Calculated properties

Fe2PtNi9 (Cmmm, No. 65) by DFT-r2SCAN => a-axis lattice constant 5.039 Å, b lattice parameter 15.13 Å, c-axis length 3.531 Å, density ρ 10.30 g/cm^3, average nearest-neighbour interatomic distance 2.468 Å, mean bond length at the Fe site for 12-fold coordination 2.493 Å
TbRuGa3 (Pm-3m, No. 221), Cu_Ru, 1 out of 6 by DFT-HSE06 (remark: doubtful: it includes the strain energy of another functional's geometry) => substitution energy 1.14 eV